DFT results

With rev-vdW-DF2, we obtain for the reaction CoCp2* → Co(cyclo[CCHCHCHCH])(Cp)* + H* on Al/Co-terminated CoAl(110) (remark: this method missed its lab check; the program warned about an electronic state) a transition-state energy relative to the adsorbed reactant of 0.08 eV. With r2SCAN, we obtain for interstitial Zn in amorphous LaAlO3 (q = +2 e, Fermi level in mid-gap, arithmetic mean over the global-minimum sites of the cells) (remark: not checked against measurements; a learned potential made the glass) a solution energy with bulk zinc as the reference state of -0.19 eV and a solution energy referenced to the isolated Zn atom of -1.67 eV. Calculations on rock salt GaN with Li on 2.08% of the cation sites and Zr on 4.17% of the cation sites (stress-free, one quasi-random Ga45Zr2LiN48 cell) with r2SCAN (remark: the same calculation in r2SCAN+rVV10 missed its lab check) yield a ΔE relative to wurtzite of 826.2 meV per formula unit. With r2SCAN + dilute-defect thermodynamics with r2SCAN vibrations, we obtain for Al vacancy in Al5Mo [R-3c] (site of multiplicity 12 and symmetry 3.) (remark: this method missed its lab check on diffusion in compounds) a lg cd at thermal equilibrium, 400 °C, stoichiometric material, cd per lattice site of -8.3, a log10 ceq (per lattice site) at 400 °C, Al-rich by 0.2 at.% of -9.0 and a log10 ceq (per lattice site) at 400 °C, Mo-rich by 0.2 at.% of -6.0. With rev-vdW-DF2, we obtain for Al4 cluster adsorbed on clean MgO(100) (lowest-energy geometry found, no chemical reaction with the support) (remark: the same calculation in r2SCAN+rVV10 missed its lab check; a cluster changed between flat and heaped in this method) a cluster binding energy per atom vs. separated adatoms on the surface (positive = bound) of 1.12 eV, an adatom detachment energy (one atom, final state an isolated adatom) of 2.11 eV, an E_form per atom (vs. bulk metal) of 0.98 eV, a per-atom atomisation energy of the adsorbed cluster into gas-phase atoms, leaving the clean slab of 2.37 eV and a splitting energy into 2-atom + 2-atom adsorbed clusters of 2.09 eV. Calculations on the interstitially C-doped Σ3 (111)[1-10] symmetric tilt GB in bcc Mo (0.17 nm² of boundary per C atom, tensile test along the boundary normal at T = 0 K, in-plane lattice constants held fixed, 30-site bicrystal, shortest in-plane dimension 4.5 Å, boundary separation 14 Å) with PBEsol (remark: not checked against measurements) yield a last normal stress before it first gives way of 37.3 GPa. Calculations on the transition state of the gas-phase protolysis Cu(acac)2 + HI → Cu(acac)I + Hacac (doublet path; Hacac: acetylacetone (enol), acac: acetylacetonate) with ωB97X-D3(BJ) yield a bond-forming H···O distance of 1.10 angstrom and a H–O Mayer bond order (forming bond) of 0.57. With HSE06, we obtain for Fe on Ge's site in cristobalite-like GeSe2 [I-42d] (remark: less sure for a partly filled d or f shell; the host's gap may be too narrow; this method missed its lab check) a (0/−) CTL above the VBM of 0.45 eV, a (0/−) CTL below the CBM of 2.03 eV, a (−/2−) CTL above the VBM of 1.75 eV and a (−/2−) CTL below the CBM of 0.73 eV. Calculations on a substitutional vanadium impurity at the Ge site in zinc-blende GeSi (ordered configuration, -1 charge state, 2 unpaired spins, carrier scattering excluded, defect density 1e20 cm⁻³) with HSE06 (partly with r2SCAN force constants) + T-matrix and Boltzmann transport (remark: the same calculation in r2SCAN missed its lab check on dopants that give free carriers; leaves out scattering by the defect's spin or reorientation; from a small supercell, whose images affect the defect strongly; the real, disordered material conducts heat much less well) yield a κ_lat at 300 K with the defects modeled as pure mass disorder of 117 W/m·K and a κL (300 K, defect IFC perturbation only) of 54.4 W/m·K. Calculations on the gas-phase dissociative ionization e⁻ + AlCl(NEtMe) → AlCl + NEtMe⁺ (rearranged) + 2 e⁻ with B2GP-PLYP-D3(BJ)//ωB97X-D3(BJ) (remark: not checked against measurements) yield a thermodynamic energy threshold E_thr at 0 K of 7.09 eV. With ωB97M-V//ωB97X-D3(BJ), we obtain for the gas-phase dissociation ZnH(tBu)⁺ → Zn(tBu)⁺ + H (remark: not checked against measurements) an energy of dissociation at 0 K of 1.84 eV. Calculations on the gas-phase ion-pair formation e⁻ + BCl3(SMe2) → BCl2(SMe2)⁺ + Cl⁻ + e⁻ with PBE0-D3(BJ)//ωB97X-D3(BJ) (remark: not checked against measurements) yield a thermodynamic energy threshold E_thr at 0 K of 6.76 eV.